{"formula": "6-atom Ag cluster on the β-Si₃N₄(101̄0) surface terminated by 4.5 NH₂ and 4.5 NH per nm²", "case": "lowest-energy geometry found, no chemical reaction with the support", "xc": "r²SCAN+rVV10", "remark": "this method missed its lab check; may include a change of the surface itself", "per-atom dissociation energy of the supported cluster into isolated adatoms [eV]": 1.25, "energy required to detach a single atom from the cluster onto the bare surface as an isolated adatom [eV]": 1.61, "E_form per atom (vs. bulk metal) [eV]": 1.20, "E_bind per atom, free-atom reference (positive = stable) [eV]": 1.97, "energy to split into supported clusters of 4 and 2 atoms [eV]": 0.36, "energy to split into supported clusters of 3 and 3 atoms [eV]": 1.05}
{"formula": "Ti_4 supported on non-terminated Si(100) with a p(2×2) buckled-dimer structure", "case": "lowest-energy geometry found, no chemical reaction with the support", "xc": "r²SCAN+rVV10", "remark": "this method missed its lab check; may include a change of the surface itself; an atom lies within the surface; the intact adatom is only metastable; a much lower form may have been missed; the flat form isn't level", "per-atom dissociation energy of the supported cluster into isolated adatoms [eV]": -0.12}
{"formula": "5-atom Ta nanocluster on the (101) face of α-cristobalite SiO₂ carrying 2.4 Me3SiO groups/nm² and 2.4 OH groups/nm²", "case": "lowest-energy geometry found, no chemical reaction with the support", "xc": "DFT-PBEsol", "remark": "the same calculation in r2SCAN+rVV10 missed its lab check; an atom lies within the surface; may include a change of the surface itself; rests on an intact structure that is metastable against reacting with the surface", "per-atom dissociation energy of the supported cluster into isolated adatoms [eV]": 4.76, "energy required to detach a single atom from the cluster onto the bare surface as an isolated adatom [eV]": 6.46}